DFT results

compound & space group & system & theory & remark & result \\
\hline
wurtzite gallium(III) nitride & P63mc & interstitial Ni, charge +1, spin 1/2, about Cs symmetry, nucleus: Ga with 4 N at 1.90 to 2.04 Å and 1 Ni at 2.38 Å, 2.38 Å from the atom with the most spin & r²SCAN on HSE06 geometries & the sign means little, as η is near 1 & quadrupole coupling eQVzz/h of ⁶⁹Ga 28.4 MHz \\
wurtzite AlN with Ca on 12.5% of the cation sites and compensating vacancies on 4.17% of the N sites & - & stress-free, one quasi-random Al42Ca6N46 cell & HSE06 hybrid DFT & this method missed its lab check & calculated band gap (counting any defect levels) 1.8 eV \\
process e⁻ + C5F10O → CF3CFC(O)CF3⁻ + CF3 (DEA, gas phase) & - & parent molecule: perfluoro(3-methyl-2-butanone) & ωB97M-V//ωB97X-D3(BJ) & not checked against measurements & thermochemical threshold energy at 0 K 0.20 eV \\
cobalt disilicide & Fm-3m & B dopant on a Si site & LAK + defect scattering theory & not checked against measurements & residual resistivity in the dilute limit 20.8 μΩ cm per at.% \\
monoclinic (P21/c) Hf0.5Zr0.5O2 with Ga on 6.25% of the cation sites and compensating vacancies on 1.56% of the O sites & - & clamped to the polar phase's (001) plane at +2% biaxial strain, in its own lowest orientation, one quasi-random Hf15Zr15Ga2O63 cell & DFT (PBEsol) & not checked against measurements & energy relative to the polar Pca21 film -79.7 meV per formula unit \\
diamond-cubic germanium & - & vacancy–H complex (V_Ge–H_i), net spin 1 μB at charge 0 and 0 μB at charge -1 & HISS & the spin is unsure; this method missed its lab check & transition level above valence band (0/-1) 0.40 eV; transition level below conduction band (0/-1) 0.66 eV \\
bare wurtzite ZnO(10-10) & - & reaction Zn(CF3COO)* + CF3COOH(g) → Zn(CF3COO)2* + H* (on O) at a top Zn atom (originally bonded to 3 O), 1.34 nm² cell & rev-vdW-DF2//r²SCAN+rVV10 & not checked against measurements; a state may be metastable & reaction energy of the ligand's uptake -1.70 eV \\
surface reaction Rh(hfac)(CO)2(ads) → Rh(CO)2(ads) + hfac(ads) on Rh(111) & - & hfac: hexafluoroacetylacetonate & harmonic transition-state theory on RPBE//rev-vdW-DF2 & - & log10 of the forward rate constant in s⁻¹ (200 °C) 3.8; log10 of the forward rate constant in s⁻¹ (300 °C) 5.4; log10 of the forward rate constant in s⁻¹ (400 °C) 6.5; log10 of the backward rate constant in s⁻¹ (300 °C, per site at unit coverages) 6.3; log10 of the reaction probability per collision from the gas (300 °C) -10.5 \\